Computed values

Task: estimate the PET-OMAD-S (machine-learned potential) result for cubic AuPt$_3$ (Pm-3m) (remark: without LO-TO splitting).
Answer: highest phonon wavenumber at q = 0 (without LO–TO splitting) 186 cm^-1

Q: What does PET-OMAD-S (machine-learned potential) give for orthorhombic ordered Hf$_{0.5}$Ti$_{0.5}$GeO$_4$ (Immm) (remark: without LO-TO splitting)?
A: The highest phonon wavenumber at q = 0 (without LO–TO splitting) is 808 cm^-1.

Q: What does r2SCAN give for CV2 (P-3m1) (+2.25% biaxial strain in the (0001) plane) (remark: without LO-TO splitting)?
A: The highest phonon wavenumber at q = 0 (without LO–TO splitting) is 652 cm^-1.

Q: What does PET-OMAD-S (machine-learned potential) give for orthorhombic Ag$_{12}$AuIn$_3$ (Pmmm) (remark: without LO-TO splitting)?
A: The highest phonon wavenumber at q = 0 (without LO–TO splitting) is 161 cm^-1.

Task: estimate the PET-OMat-S (machine-learned potential) result for orthorhombic As$_3$B$_2$Ga (Imm2) ((001) plane strained biaxially by +0.5%) (remark: without LO-TO splitting).
Answer: highest phonon wavenumber at q = 0 (without LO–TO splitting) 616 cm^-1

Task: estimate the PET-OMat-S (machine-learned potential) result for orthorhombic TaW$_5$ (Cmmm) (remark: without LO-TO splitting).
Answer: highest phonon wavenumber at q = 0 (without LO–TO splitting) 209 cm^-1

Q: What does LDA give for orthorhombic AgCuO (Cmme) (remark: doubtful: it relaxed to a cell whose proportions differ from the given one's by over 8%; without LO-TO splitting)?
A: The highest phonon wavenumber at q = 0 (without LO–TO splitting) is 694 cm^-1.

Task: estimate the PBEsol result for trigonal CsO$_8$P$_2$Sb (P-3) (+1.6% [0001] uniaxial strain) (remark: without LO-TO splitting).
Answer: highest phonon wavenumber at q = 0 (without LO–TO splitting) 1218 cm^-1

Q: What does MACE-MPA-0 (machine-learned potential) give for rhombohedral GaIn$_2$LuO$_6$ (R3) (remark: without LO-TO splitting)?
A: The highest phonon wavenumber at q = 0 (without LO–TO splitting) is 590 cm^-1.

Q: What does PET-OMAD-S (machine-learned potential) give for Ta2TiVC4 (C2/m) (remark: without LO-TO splitting)?
A: The highest phonon wavenumber at q = 0 (without LO–TO splitting) is 710 cm^-1.

Q: What does PBEsol give for cubic ordered Ge$_{0.125}$Si$_{0.875}$ (P-43m) ((001) plane strained biaxially by -2.25%) (remark: without LO-TO splitting)?
A: The highest phonon wavenumber at q = 0 (without LO–TO splitting) is 515 cm^-1.

Task: estimate the PBE result for tetragonal Cu$_2$RuTa (P4/mmm) (remark: without LO-TO splitting).
Answer: highest phonon wavenumber at q = 0 (without LO–TO splitting) 227 cm^-1

Q: What does SevenNet-0 (machine-learned potential) give for KSbCuO3 (Imm2) (remark: without LO-TO splitting)?
A: The highest phonon wavenumber at q = 0 (without LO–TO splitting) is 505 cm^-1.

Q: What does MACE-MPA-0 (machine-learned potential) give for BaSrZrSnO6 (P42/m) (remark: without LO-TO splitting)?
A: The highest phonon wavenumber at q = 0 (without LO–TO splitting) is 721 cm^-1.

Q: What does MACE-MPA-0 (machine-learned potential) give for RbLaPdO3 (Imm2) (remark: without LO-TO splitting)?
A: The highest phonon wavenumber at q = 0 (without LO–TO splitting) is 505 cm^-1.

Task: estimate the PBE result for rock-salt NbC (Fm-3m) (remark: without LO-TO splitting).
Answer: highest phonon wavenumber at q = 0 (without LO–TO splitting) 521 cm^-1
In experiments on NbC (Fm-3m), the zone-centre TO phonon is 17 THz (zone-centre optical mode, TO and LO not distinguished).